DFT results

Q: What does r2SCAN give for Se$_\text{Cl}$ (site 2 of 4) in potassium tetrachloroferrate(III) (space group P2$_{1}$/c) (1/16 substitution)?
A: The substitution energy is 2.5 eV.

Q: What does PET-OMat-S (machine-learned potential) give for the (11$\bar{2}$0) surface of ZnCdSe$_{2}$ (space group R3m) (4.1 Å thick)?
A: The specific surface energy is 0.2 J/m^2.